Relaxed structures from a DFT study of these cases:
- a 2-atom Mg cluster on α-cristobalite SiO2(101) with 4.9 single silanols per nm²
- a single Mg adatom on α-cristobalite SiO2(101) with 4.9 single silanols per nm²
- a 3-atom Mg cluster on α-cristobalite SiO2(101) with 4.9 single silanols per nm²
- a 4-atom Mg cluster on α-cristobalite SiO2(101) with 4.9 single silanols per nm²
- a 5-atom Mg cluster on α-cristobalite SiO2(101) with 4.9 single silanols per nm²
- a 6-atom Mg cluster on α-cristobalite SiO2(101) with 4.9 single silanols per nm²

They can include metastable forms and reference structures, such as a clean host or a free molecule. Learned potentials proposed many of the starting structures, and made any amorphous part.

A slab (H16Mg4O64Si32), relaxed in r2SCAN+rVV10 with the first 40 atoms held:
116
Lattice="12.8567 0 0 -2.0524 12.6918 0 0 0 26.8" pbc="T T F"
H 7.08 2.814 2
H 3.353 5.987 2
H -0.375 9.16 2
H 8.755 12.333 2
H 1.73 0.184 2.474
H 10.859 3.357 2.474
H 7.132 6.53 2.474
H 3.405 9.703 2.474
O 5.86 1.102 3.332
O 2.133 4.275 3.332
O 11.262 7.448 3.332
O 7.535 10.621 3.332
Si 6.589 2.542 3.355
Si 2.862 5.715 3.355
Si -0.866 8.888 3.355
Si 8.264 12.061 3.355
Si 2.254 0.294 3.843
O 9.267 0.518 3.774
Si 11.383 3.467 3.843
O 5.539 3.691 3.774
Si 7.656 6.64 3.843
O 1.812 6.864 3.774
Si 3.929 9.813 3.843
O 10.941 10.037 3.774
O 0 2.816 3.898
O 9.129 5.989 3.898
O 5.402 9.162 3.898
O 1.675 12.335 3.898
Si 5.232 0.017 4.345
O 2.383 1.84 4.29
Si 1.505 3.19 4.345
O 11.512 5.013 4.29
Si 10.634 6.363 4.345
O 7.785 8.186 4.29
Si 6.907 9.536 4.345
O 4.058 11.359 4.29
O 7.806 2.578 4.414
O 4.078 5.75 4.414
O 0.351 8.923 4.414
O 9.48 12.096 4.414
Si 1.648 8.067 4.848
Si 10.777 11.239 4.849
Si 9.105 1.72 4.855
O 10.409 2.675 4.864
Si 5.375 4.892 4.855
O 6.682 5.843 4.866
O 2.955 9.016 4.868
O -0.773 12.19 4.866
O 5.276 0.632 5.836
O 1.542 3.832 5.825
O 10.676 6.983 5.834
O 6.944 10.153 5.836
O 1.42 7.504 6.348
O 10.555 10.667 6.341
O 8.918 1.161 6.357
O 5.149 4.338 6.356
O 0.155 2.09 7.212
Si 4.661 0.355 7.3
Si 0.908 3.518 7.268
O 9.217 5.308 7.252
Si 10.016 6.712 7.276
O 5.542 8.46 7.264
Si 6.323 9.882 7.3
O 1.82 11.631 7.269
O 3.622 1.546 7.643
O -0.151 4.689 7.639
O 9.008 7.916 7.627
O 5.298 11.074 7.658
Si 9.422 1.345 7.888
Si 5.67 4.491 7.882
Si 1.964 7.671 7.86
Si 11.1 10.837 7.854
O 7.142 3.855 8.022
O 3.427 7.016 7.998
O -0.289 10.178 7.98
O 10.902 0.727 8.071
O 9.534 2.904 8.309
O 5.785 6.041 8.34
O 2.069 9.21 8.334
O -1.623 12.39 8.281
O 5.823 0.365 8.418
Si 12.446 1.075 8.354
O 2.069 3.549 8.39
Si 8.666 4.263 8.372
O 11.195 6.692 8.395
Si 4.952 7.428 8.361
O 7.494 9.879 8.413
Si 1.227 10.595 8.36
Si -0.324 5.867 8.72
O 8.399 0.55 8.841
Si 3.385 2.682 8.77
O 4.651 3.684 8.847
O 0.941 6.856 8.831
Si 8.826 9.041 8.78
O 10.088 10.052 8.837
Si 5.102 12.209 8.807
O -0.244 1.797 9.806
O 5.083 8.216 9.778
O 1.352 11.353 9.792
O 8.876 4.883 9.853
H 8.631 5.798 10.038
H 0.646 1.792 10.185
O 3.03 1.991 10.2
H 11.977 4.31 10.246
O -0.439 5.175 10.231
O 8.675 8.232 10.179
H 4.908 10.565 10.298
O 4.94 11.528 10.26
H 3.429 1.132 10.381
H 4.855 7.733 10.589
H 1.297 10.816 10.598
H 9.104 8.595 10.966
Mg 3.57 5.461 11.993
Mg 0.303 5.955 12.056
Mg -1.033 8.982 12.126
Mg 2.159 8.351 12.169

A slab (H16Mg4O64Si32), relaxed in r2SCAN+rVV10 with the first 40 atoms held:
116
Lattice="12.8567 0 0 -2.0524 12.6918 0 0 0 26.8" pbc="T T F"
H 7.08 2.814 2
H 3.353 5.987 2
H -0.375 9.16 2
H 8.755 12.333 2
H 1.73 0.184 2.474
H 10.859 3.357 2.474
H 7.132 6.53 2.474
H 3.405 9.703 2.474
O 5.86 1.102 3.332
O 2.133 4.275 3.332
O 11.262 7.448 3.332
O 7.535 10.621 3.332
Si 6.589 2.542 3.355
Si 2.862 5.715 3.355
Si -0.866 8.888 3.355
Si 8.264 12.061 3.355
Si 2.254 0.294 3.843
O 9.267 0.518 3.774
Si 11.383 3.467 3.843
O 5.539 3.691 3.774
Si 7.656 6.64 3.843
O 1.812 6.864 3.774
Si 3.929 9.813 3.843
O 10.941 10.037 3.774
O 0 2.816 3.898
O 9.129 5.989 3.898
O 5.402 9.162 3.898
O 1.675 12.335 3.898
Si 5.232 0.017 4.345
O 2.383 1.84 4.29
Si 1.505 3.19 4.345
O 11.512 5.013 4.29
Si 10.634 6.363 4.345
O 7.785 8.186 4.29
Si 6.907 9.536 4.345
O 4.058 11.359 4.29
O 7.806 2.578 4.414
O 4.078 5.75 4.414
O 0.351 8.923 4.414
O 9.48 12.096 4.414
Si 9.101 1.717 4.849
Si 5.379 4.893 4.849
O 10.409 2.669 4.868
O 6.681 5.848 4.868
Si 1.649 8.067 4.853
O 2.955 9.018 4.866
Si 10.78 11.238 4.852
O -0.774 12.195 4.866
O 5.285 0.669 5.819
O 1.524 3.798 5.846
O 10.641 7.004 5.826
O 6.946 10.166 5.829
O 8.869 1.123 6.332
O 5.188 4.314 6.347
O 10.593 10.663 6.347
O 1.442 7.508 6.355
O 1.829 11.627 7.192
Si 4.639 0.362 7.256
O 0.08 2.163 7.311
Si 0.892 3.561 7.313
O 9.273 5.308 7.279
Si 10.018 6.748 7.293
O 5.537 8.488 7.274
Si 6.32 9.906 7.29
O 3.581 1.537 7.611
O 5.284 11.099 7.628
O -0.082 4.786 7.685
O 8.986 7.932 7.669
Si 9.401 1.299 7.849
Si 5.717 4.506 7.865
Si 1.978 7.687 7.874
Si -1.749 10.859 7.871
O 10.861 0.627 8.001
O 3.444 7.031 8.025
O 7.181 3.872 8.069
O -0.266 10.251 8.061
O 9.56 2.858 8.235
O 5.813 6.057 8.292
O 2.118 9.246 8.292
Si 1.273 10.619 8.342
O -1.641 12.421 8.276
O 5.785 0.398 8.392
Si 12.372 1.072 8.363
O 2.081 3.523 8.421
Si 8.727 4.238 8.371
O 11.209 6.777 8.382
Si 4.971 7.438 8.367
O 7.484 9.931 8.407
Si 3.426 2.694 8.72
O 8.374 0.536 8.841
O 4.678 3.7 8.821
Si -0.333 5.941 8.798
Si 8.812 9.085 8.807
O 10.089 10.074 8.839
Si 5.052 12.226 8.767
O 0.953 6.921 8.858
O 12.505 1.77 9.824
O 5.175 8.164 9.809
O 1.442 11.376 9.783
O 8.846 4.853 9.868
H 3.162 0.991 10.166
O 3.337 1.947 10.204
H 9.726 5.017 10.231
O -0.704 5.313 10.246
H 2.312 11.297 10.197
O 4.699 11.53 10.193
O 8.686 8.474 10.295
H 5.132 10.694 10.401
H 7.932 7.909 10.493
H 12.113 1.337 10.585
H 4.976 7.622 10.599
H -0.037 4.801 10.718
Mg 2.937 5.859 11.923
Mg 3.817 2.844 12.086
Mg 5.991 5.029 12.074
Mg 7.793 2.25 12.156

A slab (H16Mg4O64Si32), relaxed in r2SCAN+rVV10 with the first 40 atoms held:
116
Lattice="12.8567 0 0 -2.0524 12.6918 0 0 0 26.8" pbc="T T F"
H 7.08 2.814 2
H 3.353 5.987 2
H -0.375 9.16 2
H 8.755 12.333 2
H 1.73 0.184 2.474
H 10.859 3.357 2.474
H 7.132 6.53 2.474
H 3.405 9.703 2.474
O 5.86 1.102 3.332
O 2.133 4.275 3.332
O 11.262 7.448 3.332
O 7.535 10.621 3.332
Si 6.589 2.542 3.355
Si 2.862 5.715 3.355
Si -0.866 8.888 3.355
Si 8.264 12.061 3.355
Si 2.254 0.294 3.843
O 9.267 0.518 3.774
Si 11.383 3.467 3.843
O 5.539 3.691 3.774
Si 7.656 6.64 3.843
O 1.812 6.864 3.774
Si 3.929 9.813 3.843
O 10.941 10.037 3.774
O 0 2.816 3.898
O 9.129 5.989 3.898
O 5.402 9.162 3.898
O 1.675 12.335 3.898
Si 5.232 0.017 4.345
O 2.383 1.84 4.29
Si 1.505 3.19 4.345
O 11.512 5.013 4.29
Si 10.634 6.363 4.345
O 7.785 8.186 4.29
Si 6.907 9.536 4.345
O 4.058 11.359 4.29
O 7.806 2.578 4.414
O 4.078 5.75 4.414
O 0.351 8.923 4.414
O 9.48 12.096 4.414
Si 9.104 1.719 4.854
O 10.408 2.675 4.867
Si 5.374 4.89 4.85
O 6.681 5.842 4.868
Si 1.653 8.066 4.853
O 2.954 9.023 4.866
Si 10.78 11.239 4.858
O -0.773 12.193 4.865
O 5.263 0.659 5.824
O 1.549 3.838 5.82
O 10.633 6.986 5.839
O 6.929 10.182 5.821
O 5.139 4.302 6.335
O 8.908 1.147 6.352
O 1.476 7.49 6.354
O 10.594 10.686 6.366
O 0.106 2.132 7.198
O 5.542 8.473 7.248
O 1.787 11.656 7.233
Si 4.606 0.391 7.268
Si 0.887 3.549 7.254
O 9.213 5.336 7.306
Si 10 6.752 7.307
Si 6.285 9.913 7.272
O 3.572 1.581 7.616
O -0.154 4.737 7.604
O 5.241 11.097 7.621
O 9.012 7.965 7.686
Si 9.396 1.336 7.886
Si 5.661 4.475 7.857
Si 1.989 7.689 7.88
Si 11.09 10.88 7.899
O 7.124 3.814 8.014
O 10.88 0.737 8.095
O 3.46 7.078 8.109
O -0.293 10.262 8.112
O 9.504 2.893 8.304
O 5.821 6.032 8.251
O 2.081 9.247 8.283
O -1.646 12.444 8.306
O 5.768 0.416 8.393
Si 12.419 1.125 8.355
O 2.034 3.575 8.392
Si 8.638 4.258 8.37
O 11.208 6.752 8.393
Si 5.014 7.426 8.377
O 7.455 9.967 8.382
Si 1.252 10.629 8.376
Si -0.323 5.898 8.709
O 8.367 0.526 8.834
Si 3.352 2.709 8.76
O 4.628 3.702 8.836
O 0.948 6.875 8.822
Si 8.768 9.119 8.807
Si 5.03 12.236 8.757
O 10.055 10.102 8.862
O -0.253 1.89 9.79
O 8.802 4.995 9.804
O 5.232 8.083 9.847
O 1.462 11.325 9.835
H 0.615 1.794 10.206
O 2.999 2.004 10.182
H -0.489 4.176 10.154
O -0.561 5.147 10.175
H 6.126 8.033 10.214
O 8.362 8.503 10.245
H 2.343 11.234 10.221
O 4.671 11.553 10.189
H 3.378 1.136 10.359
H 5.15 10.759 10.448
H 8.555 4.581 10.636
H 9.009 8.049 10.815
Mg 11.286 6.001 11.822
Mg 10.927 8.74 13.089
Mg 8.928 6.619 13.702
Mg 11.681 6.416 14.78

A slab (H16Mg4O64Si32), relaxed in r2SCAN+rVV10 with the first 40 atoms held:
116
Lattice="12.8567 0 0 -2.0524 12.6918 0 0 0 26.8" pbc="T T F"
H 7.08 2.814 2
H 3.353 5.987 2
H -0.375 9.16 2
H 8.755 12.333 2
H 1.73 0.184 2.474
H 10.859 3.357 2.474
H 7.132 6.53 2.474
H 3.405 9.703 2.474
O 5.86 1.102 3.332
O 2.133 4.275 3.332
O 11.262 7.448 3.332
O 7.535 10.621 3.332
Si 6.589 2.542 3.355
Si 2.862 5.715 3.355
Si -0.866 8.888 3.355
Si 8.264 12.061 3.355
Si 2.254 0.294 3.843
O 9.267 0.518 3.774
Si 11.383 3.467 3.843
O 5.539 3.691 3.774
Si 7.656 6.64 3.843
O 1.812 6.864 3.774
Si 3.929 9.813 3.843
O 10.941 10.037 3.774
O 0 2.816 3.898
O 9.129 5.989 3.898
O 5.402 9.162 3.898
O 1.675 12.335 3.898
Si 5.232 0.017 4.345
O 2.383 1.84 4.29
Si 1.505 3.19 4.345
O 11.512 5.013 4.29
Si 10.634 6.363 4.345
O 7.785 8.186 4.29
Si 6.907 9.536 4.345
O 4.058 11.359 4.29
O 7.806 2.578 4.414
O 4.078 5.75 4.414
O 0.351 8.923 4.414
O 9.48 12.096 4.414
Si 9.101 1.719 4.849
Si 5.375 4.893 4.849
Si 1.649 8.068 4.849
O 10.409 2.671 4.865
O 6.683 5.84 4.865
O 2.955 9.016 4.865
Si 10.777 11.241 4.853
O -0.773 12.191 4.863
O 5.287 0.637 5.831
O 1.572 3.802 5.836
O 10.668 6.962 5.846
O 6.949 10.157 5.832
O 8.87 1.155 6.34
O 5.141 4.332 6.345
O 1.428 7.507 6.349
O 10.561 10.7 6.357
O 0.14 2.085 7.218
O 5.602 8.421 7.25
O 1.849 11.594 7.231
Si 4.683 0.316 7.288
Si 0.934 3.49 7.275
O 9.27 5.274 7.294
Si 10.051 6.691 7.311
Si 6.351 9.858 7.301
O -0.106 4.676 7.627
O 3.623 1.488 7.65
O 9.043 7.883 7.69
O 5.299 11.024 7.674
Si 9.403 1.298 7.859
Si 5.68 4.479 7.861
Si 1.982 7.666 7.86
Si 11.101 10.846 7.877
O 10.884 0.663 7.96
O 7.147 3.817 7.972
O 3.453 7.025 7.973
O -0.278 10.213 7.976
Si 12.397 1.066 8.327
O 9.523 2.849 8.317
O 5.795 6.016 8.337
O 2.068 9.203 8.34
O 5.842 0.334 8.404
O 2.089 3.478 8.41
Si 8.663 4.216 8.352
O 11.242 6.66 8.413
Si 4.978 7.417 8.354
O 7.532 9.877 8.398
Si 1.243 10.596 8.356
O -1.65 12.397 8.35
Si -0.278 5.833 8.732
O 8.409 0.5 8.836
Si 3.428 2.642 8.752
O 4.673 3.656 8.827
O 0.982 6.826 8.826
Si 8.847 9.035 8.823
Si 5.106 12.163 8.815
O 10.104 10.048 8.851
O 12.499 1.897 9.734
O 8.773 4.952 9.802
O 5.119 8.21 9.761
O 1.377 11.394 9.768
H -0.583 4.114 10.128
H 3.325 0.938 10.205
O 3.228 1.908 10.223
O -0.373 5.063 10.202
O 8.721 8.388 10.293
O 4.939 11.519 10.279
H 8.408 7.481 10.357
H 4.875 10.56 10.351
H 12.622 1.423 10.563
H 8.478 4.474 10.581
H 4.777 7.788 10.572
H 1.505 10.852 10.576
Mg 0.756 5.444 11.961
Mg 2.555 2.709 12.128
Mg 3.712 5.659 12.096
Mg 1.987 8.402 12.069

A slab (H16Mg4O64Si32), relaxed in r2SCAN+rVV10 with the first 40 atoms held:
116
Lattice="12.8567 0 0 -2.0524 12.6918 0 0 0 26.8" pbc="T T F"
H 7.08 2.814 2
H 3.353 5.987 2
H -0.375 9.16 2
H 8.755 12.333 2
H 1.73 0.184 2.474
H 10.859 3.357 2.474
H 7.132 6.53 2.474
H 3.405 9.703 2.474
O 5.86 1.102 3.332
O 2.133 4.275 3.332
O 11.262 7.448 3.332
O 7.535 10.621 3.332
Si 6.589 2.542 3.355
Si 2.862 5.715 3.355
Si -0.866 8.888 3.355
Si 8.264 12.061 3.355
Si 2.254 0.294 3.843
O 9.267 0.518 3.774
Si 11.383 3.467 3.843
O 5.539 3.691 3.774
Si 7.656 6.64 3.843
O 1.812 6.864 3.774
Si 3.929 9.813 3.843
O 10.941 10.037 3.774
O 0 2.816 3.898
O 9.129 5.989 3.898
O 5.402 9.162 3.898
O 1.675 12.335 3.898
Si 5.232 0.017 4.345
O 2.383 1.84 4.29
Si 1.505 3.19 4.345
O 11.512 5.013 4.29
Si 10.634 6.363 4.345
O 7.785 8.186 4.29
Si 6.907 9.536 4.345
O 4.058 11.359 4.29
O 7.806 2.578 4.414
O 4.078 5.75 4.414
O 0.351 8.923 4.414
O 9.48 12.096 4.414
Si 9.107 1.719 4.849
Si 10.774 11.236 4.85
O 10.407 2.676 4.863
Si 5.378 4.892 4.855
O 6.679 5.849 4.863
Si 1.651 8.068 4.854
O 2.955 9.02 4.863
O -0.775 12.188 4.864
O 5.266 0.643 5.832
O 1.518 3.823 5.83
O 10.654 7.003 5.824
O 6.925 10.19 5.816
O 8.926 1.135 6.343
O 10.531 10.65 6.333
O 5.192 4.33 6.36
O 1.478 7.514 6.363
O 9.205 5.333 7.239
O 5.505 8.499 7.224
O 1.723 11.694 7.231
Si 4.592 0.398 7.275
O 0.099 2.153 7.271
Si 0.871 3.575 7.285
Si 9.988 6.75 7.267
Si 6.273 9.929 7.258
O 3.599 1.624 7.606
O -0.144 4.783 7.634
O 8.965 7.952 7.607
O 5.231 11.107 7.616
Si 9.42 1.348 7.871
Si 5.672 4.513 7.897
Si 1.931 7.73 7.904
Si 11.058 10.832 7.852
O -0.332 10.183 7.989
O 10.884 0.727 8.116
O 7.147 3.914 8.129
O 9.53 2.912 8.243
O 3.414 7.132 8.16
O -1.655 12.393 8.232
O 5.779 6.084 8.288
Si 4.968 7.466 8.348
O 2.051 9.293 8.3
O 5.756 0.39 8.407
Si 12.435 1.085 8.384
O 2.045 3.605 8.398
Si 8.696 4.286 8.376
O 11.149 6.771 8.39
O 7.439 9.96 8.37
Si 1.172 10.654 8.352
Si 8.743 9.084 8.745
Si 5.048 12.254 8.738
O 8.355 0.572 8.813
Si 3.356 2.73 8.766
O 4.627 3.731 8.848
Si -0.382 5.924 8.762
O 0.889 6.921 8.834
O 10.031 10.052 8.835
O 8.915 4.951 9.843
O 5.242 8.195 9.818
O 1.294 11.439 9.762
O -0.214 1.717 9.864
H 6.176 8.163 10.107
H 0.681 1.67 10.225
O 3.011 2.002 10.175
H 9.81 4.896 10.203
O -0.744 5.257 10.199
O 8.32 8.388 10.157
O 4.885 11.437 10.161
H 3.379 1.125 10.34
H -0.2 4.537 10.53
H 8.799 7.608 10.453
H 1.552 10.94 10.57
H 4.614 11.947 10.951
Mg 4.149 9.53 11.117
Mg 1.554 8.754 12.598
Mg 2.724 11.337 13.36
Mg 4.079 8.855 14.085

A slab (H16Mg4O64Si32), relaxed in r2SCAN+rVV10 with the first 40 atoms held:
116
Lattice="12.8567 0 0 -2.0524 12.6918 0 0 0 26.8" pbc="T T F"
H 7.08 2.814 2
H 3.353 5.987 2
H -0.375 9.16 2
H 8.755 12.333 2
H 1.73 0.184 2.474
H 10.859 3.357 2.474
H 7.132 6.53 2.474
H 3.405 9.703 2.474
O 5.86 1.102 3.332
O 2.133 4.275 3.332
O 11.262 7.448 3.332
O 7.535 10.621 3.332
Si 6.589 2.542 3.355
Si 2.862 5.715 3.355
Si -0.866 8.888 3.355
Si 8.264 12.061 3.355
Si 2.254 0.294 3.843
O 9.267 0.518 3.774
Si 11.383 3.467 3.843
O 5.539 3.691 3.774
Si 7.656 6.64 3.843
O 1.812 6.864 3.774
Si 3.929 9.813 3.843
O 10.941 10.037 3.774
O 0 2.816 3.898
O 9.129 5.989 3.898
O 5.402 9.162 3.898
O 1.675 12.335 3.898
Si 5.232 0.017 4.345
O 2.383 1.84 4.29
Si 1.505 3.19 4.345
O 11.512 5.013 4.29
Si 10.634 6.363 4.345
O 7.785 8.186 4.29
Si 6.907 9.536 4.345
O 4.058 11.359 4.29
O 7.806 2.578 4.414
O 4.078 5.75 4.414
O 0.351 8.923 4.414
O 9.48 12.096 4.414
Si 9.101 1.717 4.848
Si 5.382 4.896 4.838
Si 10.78 11.238 4.85
O 10.406 2.671 4.865
O 6.681 5.851 4.863
Si 1.649 8.065 4.854
O 2.952 9.018 4.862
O -0.776 12.197 4.862
O 5.241 0.666 5.825
O 1.528 3.797 5.844
O 10.631 7.004 5.825
O 6.946 10.17 5.826
O 8.877 1.128 6.334
O 5.221 4.293 6.324
O 1.448 7.489 6.349
O 10.603 10.658 6.344
O 1.831 11.636 7.249
Si 4.625 0.379 7.284
O 0.06 2.169 7.295
Si 0.876 3.564 7.3
O 9.29 5.339 7.336
Si 10.028 6.786 7.302
O 5.49 8.543 7.272
Si 6.308 9.937 7.286
O 5.299 11.154 7.613
O 3.566 1.545 7.676
O -0.106 4.789 7.651
O 8.993 7.961 7.673
Si 5.734 4.536 7.835
Si 9.41 1.296 7.85
Si 1.992 7.664 7.868
Si -1.739 10.855 7.867
O 10.869 0.625 8.005
O 3.461 7.016 8.016
O 7.193 3.886 8.082
O -0.264 10.239 8.067
O 9.58 2.863 8.22
O 5.866 6.098 8.187
Si 12.384 1.067 8.349
Si 4.985 7.446 8.349
O 2.118 9.222 8.269
O -1.628 12.423 8.255
O 5.801 0.439 8.387
O 2.041 3.523 8.43
Si 8.739 4.226 8.363
O 11.236 6.824 8.369
O 7.471 9.947 8.405
Si 1.277 10.596 8.372
Si 3.419 2.75 8.736
O 4.655 3.775 8.764
Si -0.334 5.941 8.772
Si 8.8 9.111 8.815
O 10.082 10.094 8.833
Si 5.054 12.258 8.771
O 8.384 0.56 8.854
O 0.975 6.882 8.853
O 12.533 1.761 9.815
O 5.207 8.118 9.808
O 1.428 11.278 9.839
O 8.904 4.795 9.912
H 9.817 5.004 10.184
O -0.755 5.279 10.196
H 2.316 11.286 10.221
O 4.69 11.548 10.183
O 3.456 2.199 10.294
O 8.679 8.499 10.299
H 5.137 10.727 10.416
H 2.994 1.378 10.504
H 12.231 1.266 10.581
H -0.187 4.608 10.584
H 5.232 7.509 10.577
H 7.85 8.101 10.589
Mg 7.392 4.925 11.494
Mg 4.818 3.301 11.673
Mg 4.947 6 12.946
Mg 6.524 3.914 14.154

A slab (H16Mg4O64Si32), relaxed in PBEsol with the first 40 atoms held:
116
Lattice="12.8567 0 0 -2.0524 12.6918 0 0 0 26.8" pbc="T T F"
H 7.08 2.814 2
H 3.353 5.987 2
H -0.375 9.16 2
H 8.755 12.333 2
H 1.73 0.184 2.474
H 10.859 3.357 2.474
H 7.132 6.53 2.474
H 3.405 9.703 2.474
O 5.86 1.102 3.332
O 2.133 4.275 3.332
O 11.262 7.448 3.332
O 7.535 10.621 3.332
Si 6.589 2.542 3.355
Si 2.862 5.715 3.355
Si -0.866 8.888 3.355
Si 8.264 12.061 3.355
Si 2.254 0.294 3.843
O 9.267 0.518 3.774
Si 11.383 3.467 3.843
O 5.539 3.691 3.774
Si 7.656 6.64 3.843
O 1.812 6.864 3.774
Si 3.929 9.813 3.843
O 10.941 10.037 3.774
O 0 2.816 3.898
O 9.129 5.989 3.898
O 5.402 9.162 3.898
O 1.675 12.335 3.898
Si 5.232 0.017 4.345
O 2.383 1.84 4.29
Si 1.505 3.19 4.345
O 11.512 5.013 4.29
Si 10.634 6.363 4.345
O 7.785 8.186 4.29
Si 6.907 9.536 4.345
O 4.058 11.359 4.29
O 7.806 2.578 4.414
O 4.078 5.75 4.414
O 0.351 8.923 4.414
O 9.48 12.096 4.414
Si 9.104 1.719 4.864
O 10.415 2.672 4.881
Si 5.377 4.893 4.863
O 6.69 5.841 4.883
Si 1.65 8.066 4.864
O 2.962 9.015 4.883
Si 10.78 11.241 4.869
O -0.765 12.191 4.879
O 5.298 0.626 5.845
O 1.58 3.799 5.846
O 10.681 6.956 5.857
O 6.953 10.137 5.85
O 8.867 1.174 6.371
O 5.134 4.349 6.373
O 1.411 7.517 6.374
O 10.554 10.731 6.392
O 0.119 2.079 7.219
Si 4.684 0.313 7.306
Si 0.929 3.482 7.288
O 9.23 5.298 7.315
Si 10.052 6.699 7.325
O 5.574 8.432 7.315
Si 6.349 9.863 7.329
O 1.833 11.594 7.264
O 3.624 1.502 7.642
O -0.107 4.682 7.631
O 9.061 7.921 7.681
O 5.308 11.056 7.673
Si 9.384 1.328 7.904
Si 5.657 4.5 7.904
Si 1.953 7.672 7.898
Si 11.081 10.883 7.927
O 10.866 0.685 8.026
O 7.125 3.826 8.031
O 3.425 7.014 8.017
O -0.3 10.231 8.039
O 5.829 0.344 8.448
Si 12.382 1.107 8.385
O 9.51 2.882 8.376
O 2.072 3.466 8.447
Si 8.642 4.251 8.403
O 5.776 6.034 8.41
Si 4.941 7.433 8.427
O 2.048 9.209 8.399
O 7.519 9.885 8.448
Si 1.228 10.613 8.414
O -1.659 12.432 8.431
O 11.225 6.652 8.454
Si 3.422 2.628 8.779
Si -0.293 5.811 8.773
Si 5.101 12.167 8.847
O 8.389 0.533 8.893
O 4.652 3.671 8.879
O 0.959 6.829 8.881
Si 8.844 9.035 8.855
O 10.082 10.082 8.91
O 12.458 1.983 9.777
O 5.043 8.223 9.85
O 1.372 11.418 9.832
O 8.755 5.013 9.851
H -0.492 4.025 10.123
H 3.343 0.884 10.211
O 3.23 1.867 10.243
O -0.409 5.009 10.228
H 8.589 7.363 10.308
O 8.705 8.33 10.306
H 4.928 10.51 10.338
O 4.932 11.486 10.303
H 0.006 1.603 10.586
H 8.517 4.504 10.642
H 4.625 7.8 10.64
H 1.531 10.844 10.632
Mg 1.82 8.478 11.994
Mg 2.292 2.681 12.09
Mg 0.462 5.519 12.146
Mg 3.459 5.708 12.194

A slab (H16Mg4O64Si32), relaxed in rev-vdW-DF2 with the first 40 atoms held:
116
Lattice="12.8567 0 0 -2.0524 12.6918 0 0 0 26.8" pbc="T T F"
H 7.08 2.814 2
H 3.353 5.987 2
H -0.375 9.16 2
H 8.755 12.333 2
H 1.73 0.184 2.474
H 10.859 3.357 2.474
H 7.132 6.53 2.474
H 3.405 9.703 2.474
O 5.86 1.102 3.332
O 2.133 4.275 3.332
O 11.262 7.448 3.332
O 7.535 10.621 3.332
Si 6.589 2.542 3.355
Si 2.862 5.715 3.355
Si -0.866 8.888 3.355
Si 8.264 12.061 3.355
Si 2.254 0.294 3.843
O 9.267 0.518 3.774
Si 11.383 3.467 3.843
O 5.539 3.691 3.774
Si 7.656 6.64 3.843
O 1.812 6.864 3.774
Si 3.929 9.813 3.843
O 10.941 10.037 3.774
O 0 2.816 3.898
O 9.129 5.989 3.898
O 5.402 9.162 3.898
O 1.675 12.335 3.898
Si 5.232 0.017 4.345
O 2.383 1.84 4.29
Si 1.505 3.19 4.345
O 11.512 5.013 4.29
Si 10.634 6.363 4.345
O 7.785 8.186 4.29
Si 6.907 9.536 4.345
O 4.058 11.359 4.29
O 7.806 2.578 4.414
O 4.078 5.75 4.414
O 0.351 8.923 4.414
O 9.48 12.096 4.414
Si 9.102 1.715 4.868
O 10.417 2.672 4.892
Si 5.375 4.889 4.869
O 6.691 5.842 4.893
Si 1.649 8.063 4.87
O 2.963 9.015 4.892
Si 10.778 11.237 4.873
O -0.765 12.191 4.89
O 5.299 0.646 5.841
O 1.571 3.812 5.846
O 6.952 10.157 5.847
O 10.672 6.971 5.856
O 8.858 1.141 6.367
O 5.13 4.318 6.371
O 1.411 7.496 6.377
O 10.546 10.689 6.384
O 0.132 2.082 7.238
O 1.848 11.591 7.245
Si 4.68 0.326 7.302
Si 0.927 3.498 7.296
O 9.261 5.276 7.319
Si 10.047 6.703 7.329
O 5.593 8.422 7.299
Si 6.347 9.869 7.326
O 3.602 1.502 7.645
O -0.126 4.687 7.648
O 9.024 7.899 7.702
O 5.283 11.043 7.687
Si 9.408 1.286 7.892
Si 5.684 4.461 7.895
Si 1.982 7.651 7.895
Si -1.75 10.836 7.909
O 10.889 0.623 7.986
O 7.154 3.775 8
O 3.453 6.976 7.998
O -0.272 10.173 7.997
O 5.828 0.365 8.446
Si 12.404 1.057 8.365
O 9.562 2.845 8.353
Si 8.672 4.205 8.388
O 5.826 6.005 8.381
Si 4.976 7.398 8.402
O 2.102 9.197 8.383
O 7.523 9.908 8.444
Si 1.252 10.588 8.386
O -1.612 12.393 8.392
O 2.079 3.499 8.451
O 11.233 6.691 8.452
Si 3.416 2.635 8.787
Si -0.293 5.833 8.784
O 8.408 0.506 8.897
O 4.674 3.651 8.886
O 0.98 6.829 8.89
Si 8.836 9.038 8.865
O 10.108 10.051 8.91
Si 5.09 12.17 8.854
O 12.475 1.893 9.784
O 5.083 8.173 9.839
O 1.363 11.402 9.805
O 8.769 4.944 9.853
H 3.327 0.896 10.225
H -0.575 4.084 10.173
O 3.203 1.875 10.252
O -0.421 5.055 10.254
O 8.697 8.369 10.337
O 4.901 11.503 10.319
H 8.444 7.431 10.381
H 4.908 10.53 10.378
H -0.137 1.429 10.606
H 8.531 4.426 10.637
H 4.75 7.7 10.637
H 1.463 10.85 10.625
Mg 2.389 2.633 12.23
Mg 0.446 5.535 12.24
Mg 3.5 5.721 12.235
Mg 1.687 8.603 12.16
